Computed values

r²SCAN+rVV10 predicts that F6 Pb2 Sn1 (Aem2, #39) (remark: without LO-TO splitting) has a highest zone-center phonon frequency of 418 cm⁻¹.